First-principles data

When Sb_Bi (site 1 of 2) in Bi3AsS6 (Cmc2_1) (Sb doping level: 8.33%) is calculated with DSH (remark: doubtful: the cells may differ in a second way, such as a distortion that only some of them made, so their differences needn't come from the stated change), the calculated largest E_g near the Fermi energy is 1.973 eV and the calculated occupied-unoccupied gap is 1.973 eV.
When Na4Y2ScInSe8 (C2/m) is calculated with HSE06, the calculated band gap is 1.4 eV.
When neutral Co_Rh in CaRhCoP2 (I-4m2) (25-atom simulation cell) is calculated with r2SCAN, the electronic density of states near the Fermi level (within about 0.4 eV) is 0.426 states/eV per atom, the spin polarization near the Fermi level is 19.24 %, the net μ_spin per cell is 6.633 μB and the largest on-site spin moment is 1.117 μB.
We ran PBEsol on Sn substituting for Ga in CsGaSe2 (C2/c) (1 in 8) and found that its calculated largest E_g near the Fermi energy is 1.140 eV and its calculated occupied-unoccupied gap is 0.000 eV.
We ran r2SCAN on a Ta5Mo4Pt(110) slab (P4/mmm) (film thickness 9.1 Å) and found that its nearest-neighbor distance averaged over all atoms is 2.694 angstrom, its film thickness (nucleus to nucleus) is 6.788 angstrom and its separation of the closest pair of atoms is 2.650 angstrom.
When the (100) surface of In2Ga2S5Se (C2) (9.3 Å film) is calculated with PBEsol (remark: doubtful: the cells may differ in a second way, such as a distortion that only some of them made, so their differences needn't come from the stated change), the CBM depth below vacuum is 4.6 eV.
When a neutral Si interstitial in CrSi4P4 (P1) (36-atom cell) is calculated with PBEsol, the electronic density of states near the Fermi level (within about 0.4 eV) is 0.258 states/eV per atom, the spin polarization near the Fermi level is -48.50 %, the net μ_spin per cell is 4 μB and the largest on-site spin moment is 1.666 μB.
When an α-cobalt(0001) slab (P6_3/mmc) (film thickness 17.9 Å) is calculated with r2SCAN, the electronic density of states near the Fermi level (within about 0.2 eV) is 0.689 states/eV per atom, the spin polarization near the Fermi level is -63.60 %, the largest on-site spin moment is 1.950 μB and the orbital magnetic moment of the most magnetic element is 0.082 μB.